| Crystal | Symmetry | Case | Functional | Remark | Result |
|---|---|---|---|---|---|
| yttrium copper phosphide (YCuP) | - | (112̄0) surface slab, roughly 8 angstroms thick, using the ordered phase's crystallographic axes, outermost copper atoms replaced by cobalt | r²SCAN | doubtful | WF 3.6 eV |
| intermetallic La₄RuZn₂ | C2/m, No. 12 | - | r2SCAN+rVV10 | - | atomic volume 25 A^3/atom |
| Y₂CuGeBi | P6₃/mmc, No. 194 | neutral antisite Bi on the Cu sublattice (Bi_Cu), supercell size: 30 atoms | HISS | - | electronic density of states near the Fermi level (within about 0.4 eV) 0.213 states/eV per atom |
| intermetallic PdPt₄Ag₃ | Amm2, No. 38 | - | EAM (force field) | - | atomic volume 15 A^3/atom |